Simulation summary

cubic diamond (Fd-3m) with 0.781% substitution of C by Ge (dopant density 1.4×10²¹ cm⁻³), without spin-orbit coupling, periodic arrangement of neutral dopant atoms, undoped bulk r2SCAN cell dimensions
functional: TASK on r²SCAN geometries
remark: the same calculation in HSE06 missed its lab check
theoretical change in the gap between the host-like VBM and CBM on doping: -0.124 eV